a single Co adatom on Cu(111) under 3% of biaxial tension by transition-state theory on PBEsol with r2SCAN+rVV10's prefactor (remark: not checked against measurements; only a scale, as the barrier is under 3 kT) → hopping rate per path in the easiest direction at 25 °C 3.1e+11 s⁻¹, hopping rate per path in the easiest direction at 100 °C 4.6e+11 s⁻¹, hopping rate per path in the easiest direction at 250 °C 7.2e+11 s⁻¹, hopping rate per path in the easiest direction at 400 °C 9.3e+11 s⁻¹
single adatom of Mo on Co(0001) with one quarter of its top-layer sites taken by W by transition-state theory on RPBE (remark: not checked against measurements; the added element's arrangement is assumed) → hopping rate per path in the easiest direction at 25 °C 1600 s⁻¹, hopping rate per path in the easiest direction at 100 °C 120000 s⁻¹, hopping rate per path in the easiest direction at 250 °C 1.6e+07 s⁻¹, hopping rate per path in the easiest direction at 400 °C 2.5e+08 s⁻¹
a single Gd adatom on Ag(111) by transition-state theory on RPBE with r2SCAN+rVV10's prefactor (remark: the same calculation in r2SCAN+rVV10 missed its lab check on barriers; only a scale, as the barrier is under 3 kT) → hopping rate per path in the easiest direction at 25 °C 7.8e+11 s⁻¹, hopping rate per path in the easiest direction at 100 °C 8.4e+11 s⁻¹, hopping rate per path in the easiest direction at 250 °C 9.1e+11 s⁻¹, hopping rate per path in the easiest direction at 400 °C 9.5e+11 s⁻¹
single F atom adsorbed on the bare Ta-terminated θ-TaN(0001) surface by transition-state theory on r2SCAN+rVV10 with rev-vdW-DF2's prefactor (remark: this method missed its lab check on barriers; the slab's magnetism may be an artefact) → hopping rate per path in the easiest direction at 25 °C 370 s⁻¹, hopping rate per path in the easiest direction at 100 °C 42000 s⁻¹, hopping rate per path in the easiest direction at 250 °C 9.2e+06 s⁻¹, hopping rate per path in the easiest direction at 400 °C 1.8e+08 s⁻¹
a single Ru adatom on one layer of pseudomorphic Co on Rh(111) by transition-state theory on r2SCAN+rVV10 (remark: not checked against measurements; it's partly embedded in the top layer; functionals disagree on its spin; the added element's arrangement is assumed; the prefactor is assumed, and may be tenfold off) → hopping rate per path in the easiest direction at 25 °C 1.4e+10 s⁻¹, hopping rate per path in the easiest direction at 100 °C 6.1e+10 s⁻¹, hopping rate per path in the easiest direction at 250 °C 3.4e+11 s⁻¹
a single Al adatom on bare TiN(111), ending in Ti by transition-state theory on r2SCAN+rVV10 with rev-vdW-DF2's prefactor (remark: this method missed its lab check on barriers; the program warned about an electronic state; the slab's magnetism may be an artefact; only a scale, as the barrier is under 3 kT) → hopping rate per path in the easiest direction at 400 °C 3.8e+11 s⁻¹
single adatom of Cu on Ru(0001) with one quarter of its top-layer sites taken by Pt by transition-state theory on r2SCAN+rVV10 (remark: not checked against measurements; the program warned about an electronic state; the added element's arrangement is assumed) → hopping rate per path in the easiest direction at 25 °C 1.1e+09 s⁻¹, hopping rate per path in the easiest direction at 100 °C 5e+09 s⁻¹, hopping rate per path in the easiest direction at 250 °C 2.7e+10 s⁻¹, hopping rate per path in the easiest direction at 400 °C 7e+10 s⁻¹
single Ag adatom on a monolayer of Ag adopting the in-plane lattice of W(110) by transition-state theory on r2SCAN+rVV10 (remark: not checked against measurements; the clean slab's structure differs between functionals; the added element's arrangement is assumed) → hopping rate per path in the easiest direction at 25 °C 1.5e+08 s⁻¹, hopping rate per path in the easiest direction at 100 °C 9.7e+08 s⁻¹, hopping rate per path in the easiest direction at 250 °C 7.9e+09 s⁻¹, hopping rate per path in the easiest direction at 400 °C 2.5e+10 s⁻¹
single Cu adatom on a coherently strained Nb bilayer on a substrate of Mo(110) by transition-state theory on PBEsol with r2SCAN+rVV10's prefactor (remark: not checked against measurements; the added element's arrangement is assumed) → hopping rate per path in the easiest direction at 25 °C 5.3e+07 s⁻¹, hopping rate per path in the easiest direction at 100 °C 4e+08 s⁻¹, hopping rate per path in the easiest direction at 250 °C 3.9e+09 s⁻¹, hopping rate per path in the easiest direction at 400 °C 1.4e+10 s⁻¹
cobalt adatom on aluminum (111) by transition-state theory on RPBE with r2SCAN+rVV10's prefactor (remark: the same calculation in r2SCAN+rVV10 missed its lab check on barriers; functionals disagree on its spin; only a scale, as the barrier is under 3 kT) → hopping rate per path in the easiest direction at 400 °C 2.3e+11 s⁻¹
single Cu atom adsorbed on Si(111) with a monolayer of F (one atop each top-layer Si atom) by transition-state theory on HSE06//r2SCAN+rVV10 with r2SCAN+rVV10's prefactor (remark: the same calculation in r2SCAN+rVV10 missed its lab check on barriers; the adatom is metastable, as it's lower once it enters or rearranges the surface; the program warned about an electronic state; may depend on the cell and k-mesh; an idealized termination; only a scale, as the barrier is under 3 kT) → hopping rate per path in the easiest direction at 25 °C 4.2e+11 s⁻¹, hopping rate per path in the easiest direction at 100 °C 5.7e+11 s⁻¹, hopping rate per path in the easiest direction at 250 °C 8.2e+11 s⁻¹, hopping rate per path in the easiest direction at 400 °C 1e+12 s⁻¹
a single Cu adatom on Ta(110) with Co in a quarter of its top layer by transition-state theory on RPBE with PBEsol's prefactor (remark: not checked against measurements; the slab's magnetism may be an artefact; the added element's arrangement is assumed) → hopping rate per path in the easiest direction at 25 °C 22000 s⁻¹, hopping rate per path in the easiest direction at 100 °C 920000 s⁻¹, hopping rate per path in the easiest direction at 250 °C 6.3e+07 s⁻¹, hopping rate per path in the easiest direction at 400 °C 6.6e+08 s⁻¹
single Bi adatom on a MoS<sub>2</sub> monolayer by transition-state theory on PBEsol with r2SCAN+rVV10's prefactor (remark: the same calculation in r2SCAN+rVV10 missed its lab check on barriers; the program warned about an electronic state; only a scale, as the barrier is under 3 kT) → hopping rate per path in the easiest direction at 25 °C 5.1e+10 s⁻¹, hopping rate per path in the easiest direction at 100 °C 8.1e+10 s⁻¹, hopping rate per path in the easiest direction at 250 °C 1.4e+11 s⁻¹, hopping rate per path in the easiest direction at 400 °C 1.8e+11 s⁻¹
isolated Cu adatom on the bare InP(110) surface by transition-state theory on HSE06//r2SCAN+rVV10 with r2SCAN+rVV10's prefactor (remark: the same calculation in r2SCAN+rVV10 missed its lab check on barriers; the prefactor is assumed, and may be tenfold off) → hopping rate per path in the easiest direction at 25 °C 42000 s⁻¹, hopping rate per path in the easiest direction at 100 °C 1.4e+06 s⁻¹, hopping rate per path in the easiest direction at 250 °C 8.1e+07 s⁻¹, hopping rate per path in the easiest direction at 400 °C 7.6e+08 s⁻¹
copper adatom on iridium (110) by transition-state theory on RPBE with PBEsol's prefactor (remark: the same calculation in r2SCAN+rVV10 missed its lab check on barriers) → hopping rate per path in the easiest direction at 25 °C 1600 s⁻¹, hopping rate per path in the easiest direction at 100 °C 120000 s⁻¹, hopping rate per path in the easiest direction at 250 °C 1.5e+07 s⁻¹, hopping rate per path in the easiest direction at 400 °C 2.3e+08 s⁻¹
isolated Co adatom on the bare RuAl(110) surface by transition-state theory on rev-vdW-DF2 (remark: the same calculation in r2SCAN+rVV10 missed its lab check on barriers) → hopping rate per path in the easiest direction at 25 °C 6.4 s⁻¹, hopping rate per path in the easiest direction at 100 °C 1400 s⁻¹, hopping rate per path in the easiest direction at 250 °C 630000 s⁻¹, hopping rate per path in the easiest direction at 400 °C 1.9e+07 s⁻¹
atomic Al on single-layer graphene (isolated adatom) by transition-state theory on r2SCAN+rVV10 (remark: this method missed its lab check on barriers; only a scale, as the barrier is under 3 kT) → hopping rate per path in the easiest direction at 250 °C 2.3e+11 s⁻¹, hopping rate per path in the easiest direction at 400 °C 3.8e+11 s⁻¹
single H adatom on bare rutile TiO2(110) by transition-state theory on HSE06//r2SCAN+rVV10 (remark: the same calculation in r2SCAN+rVV10 missed its lab check on barriers; the program warned about an electronic state; may depend on the cell and k-mesh; depends on the slab's thickness; the prefactor is assumed, and may be tenfold off) → hopping rate per path in the easiest direction at 25 °C 3e-09 s⁻¹, hopping rate per path in the easiest direction at 100 °C 7.2e-05 s⁻¹, hopping rate per path in the easiest direction at 250 °C 7.8 s⁻¹, hopping rate per path in the easiest direction at 400 °C 5100 s⁻¹
single Ir atom adsorbed on the bare (001) surface of W<sub>2</sub>N in the tetragonal β-Mo<sub>2</sub>N structure by transition-state theory on r2SCAN+rVV10 with rev-vdW-DF2's prefactor (remark: this method missed its lab check on barriers; the adatom is metastable, as it's lower once it enters or rearranges the surface; the slab's magnetism may be an artefact; the surface is metastable, as it has a lower form) → hopping rate per path in the easiest direction at 25 °C 2.5e-13 s⁻¹, hopping rate per path in the easiest direction at 100 °C 2.3e-08 s⁻¹, hopping rate per path in the easiest direction at 250 °C 0.011 s⁻¹, hopping rate per path in the easiest direction at 400 °C 15 s⁻¹
a single Cu adatom on monolayer h-BN by transition-state theory on rev-vdW-DF2 with r2SCAN+rVV10's prefactor (remark: the same calculation in r2SCAN+rVV10 missed its lab check on barriers) → hopping rate per path in the easiest direction at 25 °C 5.3e+10 s⁻¹
single Au adatom on bare α-quartz SiO2(0001), closed by siloxane bridges by transition-state theory on PBEsol (remark: the same calculation in r2SCAN+rVV10 missed its lab check on barriers; the prefactor is assumed, and may be tenfold off; only a scale, as the barrier is under 3 kT) → hopping rate per path in the easiest direction at 25 °C 4.4e+12 s⁻¹, hopping rate per path in the easiest direction at 100 °C 5.9e+12 s⁻¹, hopping rate per path in the easiest direction at 250 °C 8.9e+12 s⁻¹, hopping rate per path in the easiest direction at 400 °C 1.2e+13 s⁻¹
one adsorbed Mo atom on a (0001)-oriented Ti substrate compressed by 1.5% along both in-plane directions by transition-state theory on RPBE with PBEsol's prefactor (remark: not checked against measurements; functionals disagree on its spin) → hopping rate per path in the easiest direction at 25 °C 9.4e+09 s⁻¹, hopping rate per path in the easiest direction at 100 °C 2.7e+10 s⁻¹